We ran DFT (r2SCAN) on a freestanding 1.47-nm-thick (110)-oriented thin film of Rh-Al compound RhAl (Pm-3m) (7-layer slab at 300 K, current in the [001] direction, from site projections within atomic spheres) and found that its layer-resolved ballistic conductance fraction (layer 1 from the top, mixed Al–Rh plane) is 21.8 %, its layer-resolved ballistic conductance fraction (layer 2 from the top, mixed Al–Rh plane) is 13.6 %, its layer-resolved ballistic conductance fraction (layer 3 from the top, mixed Al–Rh plane) is 10.0 % and its layer-resolved ballistic conductance fraction (layer 4 from the top, mixed Al–Rh plane) is 9.3 %.

We ran DFT (r2SCAN) on a freestanding 0.62-nm-thick (111)-oriented thin film of NiSi2 (nickel silicide) (Fm-3m) (6-atomic-layer slab, Si-terminated on both sides, unrelaxed spacing of 0.78 Å to the subsurface Ni layer, T = 300 K, transport along [10-1], projected onto atomic spheres) (remark: a slightly lower magnetic state may exist) and found that its G_layer/G_total (ballistic, layer 1 from the top, Si) is 13.9 %, its G_layer/G_total (ballistic, layer 2 from the top, Ni) is 30.9 % and its G_layer/G_total (ballistic, layer 3 from the top, Si) is 5.2 %.

We ran DFT (r2SCAN) on a freestanding 2.24-nm-thick (110)-oriented thin film of W (Im-3m) (10-layer slab at 300 K, current in the [1-1-1] direction, from site projections within atomic spheres) and found that its G_layer/G_total (ballistic, layer 1 from the top) is 17.5 %, its G_layer/G_total (ballistic, layer 2 from the top) is 8.2 %, its G_layer/G_total (ballistic, layer 3 from the top) is 8.7 %, its G_layer/G_total (ballistic, layer 4 from the top) is 8.0 % and its G_layer/G_total (ballistic, layer 5 from the top) is 7.6 %.

When a freestanding 0.76-nm-thick (10-10)-oriented thin film of TaN (tantalum nitride) (P-6m2) (asymmetric slab of 6 atomic layers, Ta-terminated top surface, T = 300 K, transport along [0001], projected onto atomic spheres) is calculated with DFT (r2SCAN), the G_layer/G_total (ballistic, layer 1 from the top, Ta) is 63.7 %, the G_layer/G_total (ballistic, layer 2 from the top, N) is 5.6 %, the G_layer/G_total (ballistic, layer 3 from the top, Ta) is 12.2 %, the G_layer/G_total (ballistic, layer 4 from the top, N) is 1.1 %, the G_layer/G_total (ballistic, layer 5 from the top, Ta) is 14.0 % and the G_layer/G_total (ballistic, layer 6 from the top, N) is 3.4 %.

When a free-standing 1.31 nm thick (100) film of CoSi (P213) (24 atomic layers, both faces Co/Si-terminated and cut 0.87 Å above the next Co/Si layer, 300 K, current along the more conductive in-plane <100> axis, by projection on atomic spheres) is calculated with DFT (r2SCAN) (remark: magnetic here, unlike the bulk, perhaps spuriously; functionals differ widely on its moments), the G_layer/G_total (ballistic, layer 1 from the top, Co) is 6.7 %, the G_layer/G_total (ballistic, layer 2 from the top, Si) is 1.1 %, the G_layer/G_total (ballistic, layer 3 from the top, Si) is 1.3 %, the G_layer/G_total (ballistic, layer 4 from the top, Co) is 10.9 %, the G_layer/G_total (ballistic, layer 5 from the top, Co) is 7.5 % and the G_layer/G_total (ballistic, layer 6 from the top, Si) is 0.4 %.

When a free-standing [100] nanowire (d = 0.64 nm) of Rh (Fm-3m) (9-atom repeat unit, axial transport at 300 K, atomic-sphere projection) is calculated with DFT (r2SCAN) (remark: magnetic here, unlike the bulk, perhaps spuriously; functionals differ widely on its moments), the fraction of the ballistic conductance carried by undercoordinated atoms is 90.0 %.

When a free-standing [110] nanowire (d = 0.95 nm) of Pt-Al compound PtAl (P2_13) (longitudinal transport at 300 K, one 34-atom Al17Pt17 unit per period, from projections onto atom-centered spheres) is calculated with DFT (r2SCAN) (remark: partly reconstructed from the ideal cut; very sensitive to the Fermi level), the fraction of the ballistic conductance carried by undercoordinated atoms is 84.0 %.

We ran DFT (r2SCAN) on a freestanding 0.42-nm-thick (110)-oriented thin film of Ti-Al compound TiAl (P4/mmm) (indices of the four-atom cell, 3 atomic layers, both faces Al-terminated, 300 K, current along [1-10], by projection on atomic spheres) and found that its G_layer/G_total (ballistic, layer 1 from the top, Al) is 8.5 % and its G_layer/G_total (ballistic, layer 2 from the top, Ti) is 82.9 %.